Calculated properties

[the RPA on parting layers (on PBEsol's orbitals, with r²SCAN+rVV10's spacing and relaxation)] AsPO4 (space group Pnma): exfoliation energy per unit area at the RPA level = 48.8 meV Å⁻²
[the RPA on parting layers (on PBEsol's orbitals, with r²SCAN+D4's spacing and relaxation)] silver hafnium bromide (Ag2HfBr6) (space group R-3): exfoliation energy per unit area at the RPA level = 11.4 meV Å⁻²
[the RPA on parting layers (on PBEsol's orbitals, with r²SCAN+rVV10's spacing and relaxation)] ZrNI (space group R-3m): exfoliation energy per unit area at the RPA level = 14.1 meV Å⁻²
[the RPA on parting layers (on PBEsol's orbitals, with rev-vdW-DF2's spacing and relaxation)] BiScSe3 (space group R3m): exfoliation energy per unit area at the RPA level = 21.2 meV Å⁻²
[the RPA on parting layers (on PBEsol's orbitals, with r²SCAN+rVV10's spacing and relaxation)] CrSI (space group Pmmn): exfoliation energy per unit area at the RPA level = 13.3 meV Å⁻²
[the RPA on parting layers (on PBEsol's orbitals, with r²SCAN+rVV10's spacing and relaxation)] Ca(SH)I (space group P63mc): exfoliation energy per unit area at the RPA level = 14.1 meV Å⁻²
[the RPA on parting layers (on PBEsol's orbitals, with r²SCAN+rVV10's spacing and relaxation)] BaPb2C2O6F2 (space group R-3m): exfoliation energy per unit area at the RPA level = 24.6 meV Å⁻²
[the RPA on parting layers (on PBEsol's orbitals, with r²SCAN+rVV10's spacing and relaxation)] tetradymite (Bi2Te2S) (space group R-3m): exfoliation energy per unit area at the RPA level = 18.3 meV Å⁻²